LAK on r2SCAN geometries gives an In atom (bonded to 5 O; to 4 O without the defect; 3.46 Å from the defect) at an O vacancy holding one H (charge -1; as H on metal; the missing O was bonded to 3 Ga; nearest metals Ga at 1.9 Å, Ga at 2.4 Å, Ga at 2.5 Å, Ga at 2.7 Å and Zn at 3.4 Å) in amorphous InGaZnO4 quenched at 3 K/ps (remark: such values missed their lab check, which had only other elements; a learned potential made the glass; it may ionize in a larger cell; metals trap two of the electrons, and in HSE06 such forms are almost never as stable as charge +1) a quadrupole coupling C_Q of ¹¹⁵In of 146 MHz.